Formula; Space group; System; Theory; Remark; Result
TiN; Fm-3m; Ag_i; r2SCAN meta-GGA; not checked against measurements; solution energy of Ag relative to bulk Ag 12.66 eV
WN; Pm-3m; Au_i; optB86b-vdW on r2SCAN geometries; not checked against measurements; solution energy of Au relative to bulk Au 5.14 eV
Ru; P63/mmc; Br_i, lowest-energy site, Br coordinated by 4 Ru, relative to gas-phase Br2; r2SCAN meta-GGA; "not checked against measurements; the small cell strains the interstitial, raising its energy"; "energy of solution ΔE_sol (ZPE not included) 9.48 eV; heat of solution with zero-point correction 9.54 eV"
densified amorphous SiO2; -; one NH3 molecule, at one cell's lowest site, centred 2.07 Å from the nearest atom of the undisturbed glass, closest contact H to O 1.91 Å; r2SCAN on r2SCAN+rVV10 geometries; "not checked against measurements; the glass is a bond-switching model"; incorporation energy relative to the isolated gas species (negative if bound) -0.52 eV
TiSi2; Fddd; bound N–vacancy pair, with the vacancy on the Si site,, N with 1 Si and 3 Ti neighbors, incl. Si vacancy formation, μ_N from NH3 with H2 as product, μ_Si from pure Si; r2SCAN meta-GGA; not checked against measurements; "energy of solution ΔE_sol (ZPE not included) 2.89 eV; heat of solution with zero-point correction 2.46 eV"
Mo; Im-3m; C trapped at a vacancy, C next to 5 Mo, including the vacancy's formation, C taken from CH4 with release of H2; r2SCAN meta-GGA; not checked against measurements; "energy of solution ΔE_sol (ZPE not included) 4.20 eV; heat of solution with zero-point correction 3.64 eV"
ZrN; Fm-3m; Ru_i; RPBE on r2SCAN geometries; not checked against measurements; solution energy of Ru relative to bulk Ru 8.22 eV
an extra Ru atom in organosilicate glass (SiCOH) with one methyl group to each Si; -; charge -1, Fermi level at mid-gap, mean over cells' lowest sites; HSE06 on r2SCAN geometries; "not checked against measurements; the glass is a bond-switching model"; E_sol vs. isolated Ru atom 0.45 eV
interstitially incorporated Na in amorphous TiSi; -; geometry-optimized from the largest cavities, site average; r2SCAN meta-GGA; "not checked against measurements; a learned potential made the glass"; solution energy relative to bulk Na 1.78 eV
Al3Sc; Pm-3m; Zn_Al; RPBE on r2SCAN geometries; not checked against measurements; solution energy of Zn relative to bulk Zn and bulk Al 0.03 eV
an extra Rh atom in amorphous Ti47N33O20; -; relaxed from the largest voids, mean over sites; r2SCAN meta-GGA; "not checked against measurements; a learned potential made the glass; the glass settled further at some sites"; solution energy relative to bulk Rh 1.01 eV
interstitially incorporated Ti in amorphous TaC; -; geometry-optimized from the largest cavities, site average; RPBE on r2SCAN geometries; "not checked against measurements; a learned potential made the glass; the glass settled further at some sites"; solution energy relative to bulk Ti -2.01 eV
TaC; Fm-3m; Al_C; RPBE on r2SCAN geometries; not checked against measurements; heat of solution of aluminum (references: bulk Al, diamond-phase carbon) 5.57 eV
cubic HfN; Fm-3m; silver incorporated on the nitrogen sublattice, chemical potentials bounded by the elemental phases or spontaneous vacancy formation, competing compounds not considered; r2SCAN meta-GGA; not checked against measurements; "defect formation energy of dissolved Ag, Hf-rich chemical potentials, bulk Ag reference 5.68 eV; defect formation energy of dissolved Ag, N-rich chemical potentials, bulk Ag reference 6.57 eV"
interstitially incorporated Ru in amorphous La2Si2O7; -; in charge state +3, EF = (E_VBM + E_CBM)/2, averaged over the most favourable site per cell; r2SCAN meta-GGA; "not checked against measurements; a learned potential made the glass; the glass settled further in some cells"; "solution energy relative to bulk Ru 3.55 eV; E_sol vs. isolated Ru atom -2.73 eV"
Ru atom dissolved interstitially in amorphous SiOCN with 11% H content; -; in charge state +1, EF = (E_VBM + E_CBM)/2, averaged over the most favourable site per cell; HSE06 on r2SCAN geometries; "not checked against measurements; the glass is a bond-switching model"; E_sol vs. isolated Ru atom -1.73 eV
organosilicate glass (SiCOH) with one methyl group to each Si (modelled as Si22C22O33H66); -; one He atom, at one cell's lowest site, centred 2.4 Å from the nearest atom of the undisturbed glass, closest contact He to H 2.50 Å; r2SCAN on r2SCAN+rVV10 geometries; "not checked against measurements; the glass is a bond-switching model"; incorporation energy relative to the isolated gas species (negative if bound) 0.01 eV
a-SiCN:H with 21 at.% H (modeled as Si46N32C26H28); -; one He atom, lowest-energy interstitial site of one cell, centre 2.52 Å from the nearest pristine host atom, shortest contact with the host He···H 2.52 Å; PBE0-D3(BJ) on r2SCAN+rVV10 geometries; "not checked against measurements; the glass is a bond-switching model"; incorporation energy relative to the isolated gas species (negative if bound) -0.03 eV
TiC; Fm-3m; Pt on Ti's site, rich limits set by the pure elements or spontaneous vacancies, ignoring other compounds; optB86b-vdW on r2SCAN geometries; not checked against measurements; "defect formation energy of dissolved Pt, Ti-rich chemical potentials, bulk Pt reference 3.54 eV; defect formation energy of dissolved Pt, C-rich chemical potentials, bulk Pt reference 2.68 eV"
CuAl2; I4/mcm; Sn_Cu, chemical potentials bounded by the elemental phases or spontaneous vacancy formation, competing compounds not considered; RPBE on r2SCAN geometries; not checked against measurements; "defect formation energy of dissolved Sn, Cu-rich chemical potentials, bulk Sn reference 1.87 eV; defect formation energy of dissolved Sn, Al-rich chemical potentials, bulk Sn reference 1.41 eV"
an extra Ir atom in amorphous TiB2; -; relaxed from the largest voids, mean over sites; r2SCAN meta-GGA; "not checked against measurements; a learned potential made the glass; the glass settled further at some sites"; solution energy relative to bulk Ir -1.08 eV
phosphosilicate glass with one P to eight Si (modelled as Si32P4O74); -; one NO molecule, at one cell's lowest site, centred 3.29 Å from the nearest atom of the undisturbed glass, closest contact O to O 3.08 Å; r2SCAN+rVV10; "not checked against measurements; the glass is a bond-switching model; the search can miss sites where the gas takes an electron or reacts"; "incorporation energy relative to the isolated gas species (negative if bound) -0.34 eV; E_sol(with ZPE) − E_sol(without ZPE) 0.02 eV"
Pd2Si; P-62m; interstitial F, most stable site, F next to 1 Si, F taken from HF with release of H2; RPBE on rescaled r2SCAN geometries; not checked against measurements; "energy of solution ΔE_sol (ZPE not included) 1.83 eV; dissolution energy with r2SCAN zero-point correction 1.77 eV"
NiAl; Pm-3m; interstitial Ar, most stable site, Ar next to 4 Ni and 2 Al, Ar taken from Ar gas; RPBE on rescaled r2SCAN geometries; "not checked against measurements; the small cell strains the interstitial, raising its energy"; "energy of solution ΔE_sol (ZPE not included) 11.29 eV; dissolution energy with r2SCAN zero-point correction 11.34 eV"
interstitial Zn atom in densified a-SiO2; -; in charge state +1, EF = (E_VBM + E_CBM)/2, averaged over the most favourable site per cell; r2SCAN+rVV10 on r2SCAN geometries; "not checked against measurements; the glass is a bond-switching model"; "solution energy relative to bulk Zn 2.01 eV; E_sol vs. isolated Zn atom 0.33 eV"
borophosphosilicate glass (Si28B6P4O75, B:P:Si = 3:2:14); -; one Ne atom, lowest-energy interstitial site of one cell, centre 3.05 Å from the nearest pristine host atom, shortest contact with the host Ne···O 3.05 Å; PBE0-D3(BJ) on r2SCAN+rVV10 geometries; "not checked against measurements; the glass is a bond-switching model"; incorporation energy relative to the isolated gas species (negative if bound) -0.10 eV
interstitial Co impurity in hydrogenated silicon nitride dielectric (amorphous SiN:H, [H] = 20 at.%); -; net charge 0, mean of per-cell minimum-energy sites; r2SCAN+rVV10 on r2SCAN geometries; "not checked against measurements; the glass is a bond-switching model; the glass settled further in some cells"; "solution energy relative to bulk Co 1.62 eV; E_sol vs. isolated Co atom -3.27 eV"
MoN; Pnma; Si_Mo; PBEsol on r2SCAN geometries; "not checked against measurements; the perfect host can distort, which makes this less sure; may not be converged with the cell's size"; solution energy of Si relative to bulk Si and bulk Mo 1.59 eV
Ta2N; P-31m; Au on Ta's site, rich limits set by the pure elements or spontaneous vacancies, ignoring other compounds; r2SCAN meta-GGA; not checked against measurements; "defect formation energy of dissolved Au, Ta-rich chemical potentials, bulk Au reference 3.44 eV; defect formation energy of dissolved Au, N-rich chemical potentials, bulk Au reference 1.90 eV"
an extra Al atom in densified amorphous SiO2; -; charge +1, Fermi level at mid-gap, mean over cells' lowest sites; DD-PBE0 on r2SCAN geometries; "not checked against measurements; the glass is a bond-switching model"; E_sol vs. isolated Al atom -3.26 eV
amorphous sp²-bonded BN; -; one Ne atom, at one cell's lowest site, centred 3.11 Å from the nearest atom of the undisturbed glass, closest contact Ne to B 3.11 Å; r2SCAN+rVV10; "not checked against measurements; the glass is a bond-switching model"; "incorporation energy relative to the isolated gas species (negative if bound) -0.18 eV; E_sol(with ZPE) − E_sol(without ZPE) 0.01 eV"
interstitially incorporated Ge in amorphous Si3N4; -; in charge state +4, EF = (E_VBM + E_CBM)/2, averaged over the most favourable site per cell; DD-PBE0 on r2SCAN geometries; "not checked against measurements; a learned potential made the glass; the guest binds to a flaw of the glass in some cells"; E_sol vs. isolated Ge atom 2.52 eV